Cs5MnO4 (space group No. 2) by r²SCAN => V/N 27 A^3/atom
manganese perrhenate (space group No. 12) by r²SCAN+rVV10 => magnetization M 0.0 Bohr magnetons per atom
URuGa5 (space group P4/mmm) by r²SCAN => theoretical density 9.03 g cm⁻³, energy above the convex hull of competing phases -3 meV per atom, crystal binding energy relative to isolated atoms 4.14 eV atom⁻¹, D(EF) 0.54 per eV per atom
LiV4O8 (space group No. 6) by r²SCAN+U => maximum local magnetic moment 1.41 μ_B, saturation magnetic polarisation Js 0.43 T, lowest energy among non-FM spin configurations, referenced to FM 4 meV per magnetic atom